DFT results

With transition-state theory on ωB97M(2)//PBE0-D3(BJ) with Lindemann falloff, we obtain for the gas-phase reaction Al(CH3CH(CH2)CH3)2(Me-amd) → Al(CH3CH(CH2)CH3)(Me-amd)(CH3) + CH3CHCH2 (Me-amd: N,N'-dimethylacetamidinate) (remark: the same calculation in ωB97M-V missed its lab check on main-group rates) a log10 of the pressure-dependent rate constant in s⁻¹ at 300 °C and 100 Pa of N2 of -7.8.

Calculations on the gas-phase reaction Al(CH3CH(CH2)CH3)F2 → Al(CH3)F2 + CH3CHCH2 with transition-state theory on r2SCAN-D4//PBE0-D3(BJ) with Lindemann falloff (remark: the same calculation in ωB97M-V missed its lab check on main-group rates) yield a log10 of the pressure-dependent rate constant in s⁻¹ at 300 °C and 100 Pa of N2 of 1.2.